Computed values

compound & theory & remark & thermochemical threshold at 0 K [eV] \\
\hline
the gas-phase dissociative electron attachment e⁻ + AlMe2(iPr) → AlMe2⁻ + iPr & PBE0-D3(BJ)//ωB97X-D3(BJ) & not checked against measurements & 2.09 \\
GeBr⁻ formation by electron attachment to gas-phase GeBr2 with loss of a neutral bromine atom & ωB97M-V//ωB97X-D3(BJ) & not checked against measurements & 2.02 \\